Calculations on Mn3Ge in Pm-3n with PBEsol yield a theoretical density of 8.827 g/cc, a ⟨dNN⟩ of 2.301 Å, a cell parameter a of 4.470 Å and an average Mn-site bond length (14 nearest neighbors) of 2.598 Å.